According to LAK on r2SCAN geometries, an O atom (bonded to 2 Ga at 1.77 to 1.79 Å) in amorphous In-Ga oxide (In:Ga = 1:5) (defect-free, quenched sample 6) (remark: such values missed their lab check; a learned potential made the glass) has a quadrupole coupling C_Q of ¹⁷O of -4.15 MHz.
According to r²SCAN, an O atom (bonded to 4 In; 2.95 Å from the defect) at an O vacancy (charge 0; the missing O was bonded to 3 In and 1 Zn; nearest metals In at 1.2 Å, In at 2.2 Å, In at 2.4 Å, Zn at 2.6 Å and In at 3.6 Å) in amorphous In-Zn-O with In:Zn = 2:1 (remark: such values missed their lab check; a learned potential made the glass; it may ionize in a larger cell) has a quadrupole coupling C_Q of ¹⁷O of 1.28 MHz and a field-gradient asymmetry η of 0.44.
At the LAK on r2SCAN geometries level, an O atom (bonded to 4 In; 3.03 Å from the defect) at an O vacancy with one H 2.7 Å away (charge -1; as H on metal; the missing O was bonded to 3 In; the metals nearest to the vacant site are Ga at 1.6 Å, In at 2.1 Å, In at 2.1 Å, In at 2.2 Å and In at 3.9 Å) in amorphous In-Ga-Zn-O (In:Ga:Zn = 10:1:1) (remark: such values missed their lab check; a learned potential made the glass; it may ionize in a larger cell; metals trap two of the electrons, and in HSE06 such forms are almost never as stable as charge +1) shows a quadrupole coupling C_Q of ¹⁷O of 2.65 MHz.
At the HSE06 on r2SCAN geometries level, an O atom (bonded to 1 In, 1 Ga and 2 Zn; 3.91 Å from the defect) at an O vacancy holding one H (charge +1; as H on metal; the missing O was bonded to 2 In and 2 Zn; nearest metals In at 1.9 Å, Zn at 2.0 Å, Zn at 2.2 Å, In at 3.0 Å and Ga at 3.0 Å) in amorphous In-Ga-Zn oxide (In:Ga:Zn = 1:1:4) (remark: such values missed their lab check; a learned potential made the glass) shows a quadrupole coupling C_Q of ¹⁷O of 3.22 MHz.
According to LAK on r2SCAN geometries, an O atom (bonded to 1 In and 3 Zn; 3.43 Å from the defect) at an O vacancy holding one H (charge +1; as H on metal; the missing O was bonded to 3 In and 1 Zn; nearest metals In at 2.0 Å, Zn at 2.3 Å, In at 2.4 Å, In at 2.5 Å and Zn at 2.8 Å) in amorphous In-Ga-Zn-O (In:Ga:Zn = 2:1:3) (remark: such values missed their lab check; a learned potential made the glass) has a quadrupole coupling C_Q of ¹⁷O of 2.50 MHz.
According to r²SCAN, an O atom (bonded to 2 Ga and 1 Zn; 2.92 Å from the defect) at an O vacancy (charge +2; the missing O was bonded to 4 Zn; nearest metals Zn at 2.3 Å, Zn at 2.4 Å, Zn at 2.4 Å, Zn at 3.3 Å and Zn at 3.4 Å) in InGaZnO4 in the amorphous phase (remark: such values missed their lab check; a learned potential made the glass) has a quadrupole coupling C_Q of ¹⁷O of 4.97 MHz and a field-gradient asymmetry η of 0.65.
At the LAK on r2SCAN geometries level, an O atom (bonded to 3 In; 3.74 Å from the defect) at an O vacancy (charge +2; the missing O was bonded to 1 In and 2 Zn; nearest metals Zn at 2.0 Å, Zn at 2.1 Å, In at 2.3 Å, Zn at 3.2 Å and In at 3.6 Å) in amorphous In-Zn-O with In:Zn = 5:1 (remark: such values missed their lab check; a learned potential made the glass) shows a quadrupole coupling C_Q of ¹⁷O of 4.03 MHz.
According to HSE06 on r2SCAN geometries, an O atom (bonded to 2 In and 1 Ga; 2.37 Å from the defect) at an O vacancy holding one H (charge +1; as H on metal; the missing O was bonded to 2 In and 2 Ga; nearest metals Ga at 1.6 Å, In at 2.2 Å, In at 2.3 Å, Ga at 2.6 Å and Ga at 3.6 Å) in amorphous In-Ga-O with In:Ga = 1:1 (remark: such values missed their lab check; a learned potential made the glass) has a quadrupole coupling C_Q of ¹⁷O of 5.03 MHz.
At the HSE06 on r2SCAN geometries level, an O atom (bonded to 1 In, 1 Ga and 1 Zn; 3.41 Å from the defect) at interstitial H (charge -1; as H on metal; nearest metals Zn at 1.6 Å, Ga at 1.7 Å, Ga at 3.5 Å, In at 3.5 Å and In at 3.6 Å) in amorphous In-Ga-Zn-O (In:Ga:Zn = 1:1:2) (remark: such values missed their lab check; a learned potential made the glass; usually not the lowest form at this charge) shows a quadrupole coupling C_Q of ¹⁷O of 5.13 MHz.
According to r²SCAN, an O atom (bonded to 2 Ga and 1 Zn; 3.68 Å from the defect) at an O vacancy (charge +2; the missing O was bonded to 1 In and 2 Ga; nearest metals Ga at 2.1 Å, Ga at 2.3 Å, In at 3.2 Å, In at 3.4 Å and Ga at 3.5 Å) in amorphous In-Ga-Zn-O (In:Ga:Zn = 1:2:1) (remark: such values missed their lab check; a learned potential made the glass; the structure isn't a minimum in HSE06; includes a lasting rearrangement of the glass) has a quadrupole coupling C_Q of ¹⁷O of 3.97 MHz and a field-gradient asymmetry η of 0.07.
At the HSE06 on r2SCAN geometries level, an O atom (bonded to 3 Ga; 2.81 Å from the defect) at interstitial H (charge -1; as a hydroxyl; nearest metals Ga at 2.3 Å, Ga at 2.6 Å, Ga at 2.7 Å, Zn at 3.0 Å and Ga at 3.2 Å) in amorphous Ga-Zn-O with Ga:Zn = 5:1 (remark: such values missed their lab check; a learned potential made the glass; metals trap two of the electrons; includes a lasting rearrangement of the glass) shows a quadrupole coupling C_Q of ¹⁷O of 6.19 MHz.
At the LAK on r2SCAN geometries level, an O atom (bonded to 1 In and 2 Ga; 3.91 Å from the defect) at interstitial H (charge +1; as a hydroxyl; nearest metals Ga at 2.5 Å, Ga at 2.6 Å, Ga at 2.8 Å, Ga at 2.9 Å and In at 3.1 Å) in amorphous In-Ga oxide (In:Ga = 1:2) (remark: such values missed their lab check; a learned potential made the glass; includes a lasting rearrangement of the glass) shows a quadrupole coupling C_Q of ¹⁷O of 4.88 MHz.
At the LAK on r2SCAN geometries level, an O atom (bonded to 1 Ga and 2 Zn; 2.67 Å from the defect) at an O vacancy (charge +2; the missing O was bonded to 1 Ga and 3 Zn; nearest metals Ga at 2.1 Å, Zn at 2.3 Å, Zn at 2.4 Å, Zn at 2.5 Å and Zn at 3.2 Å) in amorphous Ga-Zn-O with Ga:Zn = 1:2 (remark: such values missed their lab check; a learned potential made the glass) shows a quadrupole coupling C_Q of ¹⁷O of 2.80 MHz.
At the HSE06 on r2SCAN geometries level, an O atom (bonded to 3 In and 1 Ga; 3.87 Å from the defect) at interstitial H (charge -1; as H on metal; nearest metals In at 1.8 Å, In at 1.8 Å, Ga at 3.0 Å, Ga at 3.1 Å and In at 3.3 Å) in amorphous In-Ga-O with In:Ga = 2:1 (remark: such values missed their lab check; a learned potential made the glass; usually not the lowest form at this charge) shows a quadrupole coupling C_Q of ¹⁷O of -1.59 MHz.
At the r²SCAN level, an O atom (of a hydroxyl; neighbours Ga at 1.90 Å (which has 4 O), In at 2.24 Å (6 O), In at 2.57 Å (4 O); H at 0.989 Å; 0.99 Å from the defect) at interstitial H (charge -1; as a hydroxyl; nearest metals Ga at 2.4 Å, Ga at 2.8 Å, Zn at 2.8 Å, In at 2.9 Å and In at 3.1 Å) in amorphous In-Ga-Zn oxide (In:Ga:Zn = 2:3:1) (remark: such values missed their lab check; a learned potential made the glass; it may ionize in a larger cell; metals trap two of the electrons, and in HSE06 such forms are almost never as stable as charge +1; includes a lasting rearrangement of the glass) shows a quadrupole coupling C_Q of ¹⁷O of 5.59 MHz and a field-gradient asymmetry η of 0.77.
According to HSE06 on r2SCAN geometries, an O atom (bonded to 2 In and 2 Zn; 3.61 Å from the defect) at interstitial H (charge +1; as a hydroxyl; nearest metals In at 2.6 Å, Zn at 2.6 Å, In at 2.6 Å, In at 2.7 Å and In at 3.2 Å) in amorphous In-Zn oxide (In:Zn = 1:1) (remark: such values missed their lab check; a learned potential made the glass) has a quadrupole coupling C_Q of ¹⁷O of 2.96 MHz.
At the HSE06 on r2SCAN geometries level, an O atom (bonded to 4 Zn; to 3 Zn without the defect; 3.98 Å from the defect) at interstitial H (charge -1; as a hydroxyl; nearest metals Zn at 2.4 Å, Zn at 2.5 Å, Zn at 2.5 Å, Zn at 2.5 Å and In at 3.1 Å) in amorphous In-Zn oxide (In:Zn = 1:2) (remark: such values missed their lab check; a learned potential made the glass; it may ionize in a larger cell; metals trap two of the electrons, and in HSE06 such forms are almost never as stable as charge +1; includes a lasting rearrangement of the glass) shows a quadrupole coupling C_Q of ¹⁷O of -2.02 MHz.
At the LAK on r2SCAN geometries level, an O atom (bonded to 3 Ga; 3.88 Å from the defect) at an O vacancy holding two H (charge 0; as two H on metals; the missing O was bonded to 1 In, 1 Ga and 1 Zn; nearest metals Ga at 1.7 Å, Zn at 2.1 Å, In at 2.3 Å, Ga at 3.3 Å and Ga at 3.7 Å) in amorphous In-Ga-Zn-O (In:Ga:Zn = 1:4:1) (remark: such values missed their lab check; a learned potential made the glass) shows a quadrupole coupling C_Q of ¹⁷O of 4.48 MHz.
According to HSE06 on r2SCAN geometries, an O atom (bonded to 2 Ga and 1 Zn; 2.80 Å from the defect) at an O vacancy (charge +2; the missing O was bonded to 3 Ga and 1 Zn; nearest metals Ga at 2.4 Å, Ga at 2.4 Å, Ga at 2.5 Å, Zn at 2.7 Å and Zn at 3.0 Å) in amorphous Ga-Zn-O with Ga:Zn = 2:1 (remark: such values missed their lab check; a learned potential made the glass; includes a lasting rearrangement of the glass) has a quadrupole coupling C_Q of ¹⁷O of 7.20 MHz.
According to r2SCAN with semicore states, an O atom (bonded to 4 In at 2.08 to 2.21 Å) in amorphous In2O3 (defect-free, quenched sample 7) (remark: such values missed their lab check; a learned potential made the glass) has a quadrupole coupling C_Q of ¹⁷O of -2.13 MHz.
At the r2SCAN with semicore states level, an O atom (bonded to 1 In and 2 Zn at 1.93 to 2.09 Å) in amorphous In-Zn-O with In:Zn = 1:3 (quenched sample no. 7, free of defects) (remark: such values missed their lab check; a learned potential made the glass) shows a quadrupole coupling C_Q of ¹⁷O of -3.38 MHz.
According to r²SCAN, an O atom (bonded to 2 In and 1 Ga; 2.92 Å from the defect) at interstitial H (charge -1; as a hydroxyl; nearest metals Ga at 2.4 Å, Ga at 2.5 Å, In at 2.6 Å, In at 2.9 Å and Ga at 3.3 Å) in amorphous In-Ga-Zn-O (In:Ga:Zn = 3:2:1) (remark: such values missed their lab check; a learned potential made the glass; metals trap two of the electrons, and in HSE06 such forms are almost never as stable as charge +1) has a quadrupole coupling C_Q of ¹⁷O of 5.66 MHz and a field-gradient asymmetry η of 0.32.
At the HSE06 on r2SCAN geometries level, an O atom (bonded to 3 Ga; 3.60 Å from the defect) at interstitial H (charge +1; as a hydroxyl; nearest metals Ga at 2.4 Å, Ga at 2.5 Å, Ga at 2.8 Å, Ga at 3.0 Å and Ga at 3.1 Å) in Ga2O3 in the amorphous phase (remark: such values missed their lab check; a learned potential made the glass; includes a lasting rearrangement of the glass) shows a quadrupole coupling C_Q of ¹⁷O of 4.80 MHz.
According to LAK on r2SCAN geometries, an O atom (bonded to 3 In and 1 Ga; 3.09 Å from the defect) at an O vacancy (charge +2; the missing O was bonded to 1 In, 1 Ga and 1 Zn; nearest metals In at 2.1 Å, Ga at 2.1 Å, Zn at 2.4 Å, In at 3.2 Å and Ga at 3.3 Å) in amorphous In-Ga-Zn-O (In:Ga:Zn = 3:1:1) (remark: such values missed their lab check; a learned potential made the glass; the sign means little, as η is near 1) has a quadrupole coupling C_Q of ¹⁷O of 3.07 MHz.